| Crystal | Space group | System | lab value | Theory | Result |
|---|---|---|---|---|---|
| La3Cu4Sn4 | Immm | - | - | r²SCAN | density 7.55 g/cm³; energy above competing phases 7 meV/atom; cohesive energy 4.26 eV/atom; states at Fermi level 0.25 per eV per atom |
| Sn2Ga2Ir3 | I4/mmm | - | - | r²SCAN | density 13.51 g/cm³; energy above competing phases 151 meV/atom; cohesive energy 5.02 eV/atom; states at Fermi level 0.36 per eV per atom |
| ZnPt2Cs | P6_3/mmc | - | - | GGA-PBE | density 8.47 g/cm³; energy above competing phases 6 meV/atom; cohesive energy 3.53 eV/atom; states at Fermi level 0.73 per eV per atom |
| BiNaCl6 | R-3 | - | - | vdW-DF3-opt2 | density 3.45 g/cm³; energy above competing phases 144 meV/atom |
| MgSrS2 | R-3m | - | - | r²SCAN | density 3.28 g/cm³; energy above competing phases 78 meV/atom; cohesive energy 4.35 eV/atom |
| AuPt4Cs2P2 | Cmmm | - | - | r2SCAN+rVV10 | density 10.23 g/cm³; energy above competing phases 32 meV/atom; cohesive energy 4.60 eV/atom; states at Fermi level 0.20 per eV per atom |
| AuBaSi | P2_13 | - | - | GGA-PBEsol | density 7.82 g/cm³; states at Fermi level 0.38 per eV per atom |
| MgCd | Pmma | - | - | r²SCAN | density 5.44 g/cm³; energy above competing phases -19 meV/atom; cohesive energy 1.50 eV/atom; states at Fermi level 0.27 per eV per atom |
| RuLaB2 | Pnma | - | - | GGA-PBE | density 7.91 g/cm³; energy above competing phases 108 meV/atom; cohesive energy 6.27 eV/atom; states at Fermi level 0.71 per eV per atom |
| CdLaKTe3 | R3m | - | - | r2SCAN+rVV10 | density 5.00 g/cm³; energy above competing phases 33 meV/atom; cohesive energy 3.63 eV/atom |
| Au3Mg | P6_3/mmc | - | - | r²SCAN | density 14.76 g/cm³; energy above competing phases 6 meV/atom; cohesive energy 3.40 eV/atom; states at Fermi level 0.26 per eV per atom |
| Pd2YP2 | I4/mmm | - | - | GGA-PBE | density 7.24 g/cm³; energy above competing phases 30 meV/atom; cohesive energy 4.67 eV/atom; states at Fermi level 0.26 per eV per atom |
| Hf3Be4H | Imm2 | - | - | r²SCAN | density 9.29 g/cm³; energy above competing phases 20 meV/atom; cohesive energy 4.82 eV/atom; states at Fermi level 0.52 per eV per atom |
| scheelite-type calcium tungstate | - | - | density 6.06 g/cm³ (phosphor) | rev-vdW-DF2 | density 6.11 g/cm³; energy above competing phases -119 meV/atom |
| ZnPbF6 | R-3 | - | - | optB86b-vdW | density 5.82 g/cm³; energy above competing phases -25 meV/atom |
| NbCoPb2O6 | I4mm | - | - | r2SCAN+U | density 7.98 g/cm³; energy above competing phases 64 meV/atom |
| NiLaGeSi | Cmcm | - | - | DFT-LDA | density 7.02 g/cm³; states at Fermi level 0.44 per eV per atom |
| CsCl-type GaRu | - | - | - | r²SCAN | density 10.52 g/cm³; cohesive energy 4.89 eV/atom; states at Fermi level 0.877 per eV per atom |
| ZnMg3O4 | P4/mmm | - | - | r²SCAN | density 4.46 g/cm³; energy above competing phases 24 meV/atom; cohesive energy 4.86 eV/atom |
| YHS | P2_13 | - | - | r2SCAN+D4 | density 3.84 g/cm³; energy above competing phases 151 meV/atom |
| CdHg2Ag2 | P-3m1 | - | - | r2SCAN+rVV10 | density 12.30 g/cm³; energy above competing phases 46 meV/atom; cohesive energy 1.82 eV/atom; states at Fermi level 0.25 per eV per atom |
| Th2N2Te | P-3m1 | - | Th2N2Te ((Na0.25Bi0.75)2O2Cl type, I4/mmm): density 9.44 g/cm³ (X-ray density) | r²SCAN | density 9.35 g/cm³; energy above competing phases 83 meV/atom; cohesive energy 6.74 eV/atom |
| IrCoK2S4 | C2/m | without spin polarization | - | r2SCAN+rVV10 | density 4.96 g/cm³; cohesive energy 4.18 eV/atom |
| Hg7Tl2Te10 | P-4m2 | - | - | GGA-PBE | density 7.14 g/cm³; energy above competing phases 46 meV/atom; cohesive energy 1.68 eV/atom; states at Fermi level 0.32 per eV per atom |